First-principles data

r2SCAN meta-GGA predicts that low-temperature monoclinic barium bismuth oxide (P2_1/c) ((001) biaxial strain, ε = +3%) has a strain-induced change in total energy of 20.02 meV atom⁻¹ and an average in-plane stress (tensile positive) of 6.454 GPa. DFT (PBEsol) gives tetragonal Cu1 Nb2 Ru6 Ta3 (P4mm) a density of states within about 0.4 eV of the Fermi energy of 0.760 states/eV per atom, a Hill-averaged shear modulus GH of 70.92 GPa, a Hill-averaged Young's modulus of 194.2 GPa, an elastic stiffness constant C11 of 333.9 GPa, an elastic stiffness constant C12 of 215.5 GPa and an elastic stiffness constant C13 of 215.5 GPa. PBEsol+DMFT gives tetragonal Co3 Fe3 Ni2 Pt2 (P4mm) a largest long-lived d-shell local moment in the paramagnetic state of 2.411 Bohr magnetons and a maximum equal-time d-shell moment of 2.674 Bohr magnetons. r2SCAN meta-GGA predicts that Ti2SnSi3C6 (P1) has a density of 4.157 g/cc, a mean nearest-neighbor separation of 1.765 Å, a unit cell dimension a of 5.464 Å, a b-axis lattice constant of 5.760 Å, a c of 5.771 Å and an average of the 3 shortest interatomic distances from the Ti site of 2.085 Å.